Calculated properties

formula  symmetry  case  functional  remark  result  measured
GeScSbTe4  No. 119  -  GGA-PBE  -  lattice constant a 6.025 Å; lattice constant c 12.02 Å; density 5.704 g/cm³; mean distance to the nearest neighbour 2.960 Å; shortest distance from Te to its first shell of neighbours 2.940 Å; longest distance from Te to its first shell of neighbours 3.049 Å  -
8H-carborundum  -  uniaxially strained by -1.5% along [0001]  HSE06+D4  -  calculated smallest direct gap 3.854 eV  unstrained SiC (3C, F-43m): smallest direct gap = 6.0 eV (298 K)
HfWN  No. 157  -  r²SCAN  -  volume 13.4 Å³/atom  -
CoFe  No. 12  -  PW91  -  magnetic moment 2.13 μB/atom  CoFe (ordered CsCl type, Pm-3m): saturation moment per atom = 2.5 μB (298 K, atomically ordered, approximate value)
MgZnSi2N4  No. 4  uniaxially strained by -3% along [001]  GGA-PBE  -  energy relative to the unstrained cell 7.952 meV/atom; uniaxial stress, positive in tension -7.915 GPa  -
rock-salt tin monoarsenide  No. 225  -  GGA-PBEsol  -  density 6.888 g/cm³; mean distance to the nearest neighbour 2.858 Å; lattice constant a 5.716 Å; mean distance from the As site to its 6 nearest neighbours 2.858 Å  a = 5.692 Å (cubic)
Ga4Al3As7  R3m  -  GGA-PBEsol  -  electron effective mass 0.05 m_e  -
La2FeGaO6  No. 123  -  GGA-PBEsol  doubtful  magnetic moment 0.25 μB/atom  -
BiTiO3  No. 160  -  LAK  -  density of states within about 0.2 eV of the Fermi level 0.662 states/eV per atom  -
Hf2VNi7  No. 2  -  GGA-PBE  -  magnetic moment 0.00 μB/atom  -
CdI2-type hafnium(IV) sulfide  -  under +1.12% shear between [1-100] and [0001]  GW (G0W0@PBE)  -  calculated band gap 1.78 eV  unstrained HfS2 (P-3m1): band gap = 1.96 eV (indirect)
CuRhO2  R-3m  at 6 GPa  LDA  -  density of states within about 0.2 eV of the Fermi level 0.946 states/eV per atom  -